DFT results

## trigonal Cu2ScInO4 in P-3m1, No. 164, F_O, Wyckoff position 2d (1/3, 2/3, 0.09), most favorable growth conditions for the defect
r²SCAN with HSE06 band edges results
remark: further charges may be stable
formation energy with Fermi level in mid gap: 1.37 eV

## zinc-blende gallium arsenide in F-43m, No. 216, N_As–O_As
DFT-HSE06 results
remark: the host may rearrange around N_As–O_As(-1); the host may rearrange around O_As(-1)
binding energy (positive if they attract) (Fermi level at the conduction band's bottom): 0.40 eV

## zinc-blende Si0.5Ge0.5, H_i–O_i, ordered alloy
DFT-HSE06 results
metastable transition level above valence band (+1/0): 0.88 eV
metastable transition level below conduction band (+1/0): 0.21 eV
metastable transition level above valence band (0/-1): 0.46 eV
metastable transition level below conduction band (0/-1): 0.63 eV

## zircon-type holmium arsenate, Ce_Ho, in the growth regime where the defect forms most readily
r²SCAN with HSE06 band edges results
formation energy with Fermi level at valence band top (charge +1): -2.91 eV
formation energy with Fermi level at valence band top (charge 0): 0.31 eV
formation energy with Fermi level at valence band top (charge -1): 6.13 eV
formation energy with Fermi level at valence band top (charge -2): 11.12 eV
formation energy with Fermi level at valence band top (charge -3): 17.11 eV

## BeSe0.631S0.369 in F-43m, No. 216, chemically disordered alloy
DFT-r2SCAN results
mean nearest neighbour distances (Be–S): 2.13 Å
mean nearest neighbour distances (Be–Se): 2.22 Å

## Ge3Te2Se in P3m1, (10-10) surface, ending in half a plane of GeSe over GeTe, from the bulk band edges
r²SCAN+rVV10 results
electron affinity: 4.12 eV

## 4H-silicon carbide in P6_3mc, No. 186, Ga_Si–S_C
DFT-HSE06 results
net spin moment (charge +1): 0 μB
net spin moment (charge 0): 1 μB

## Sr2CoGe2O7 in P-421m, (100) surface, ending in half a plane of CoO over O
r²SCAN+U results
outer atoms move out from slab middle (Co): -0.58 Å
outer atoms move out from slab middle (O): -0.69 Å

## Ca6HfO8 in Fm-3m, interstitial H
DFT-HSE06 results
transition level above valence band (+1/-1): 4.27 eV
transition level below conduction band (+1/-1): 1.58 eV

## monoclinic manganese(III) fluoride(100) slab in C2/c, No. 15, terminated by a half layer of F, with F and Mn beneath, from the bulk band edges
DFT-HSE06 results
electron affinity: 6.74 eV

## SrCa3Sn2 in Pmc21, (011) surface, ending in CaSn over Sr and, on the other side, ending in SrSn over Ca
DFT-r2SCAN results
mean surface energy: 0.73 J/m²
mean tensile surface stress averaged over directions: -0.1 N/m

## delafossite CuInO2 in R-3m, neutral In vacancy, In-rich
DFT-r2SCAN results
unrelaxed formation energy: 7.53 eV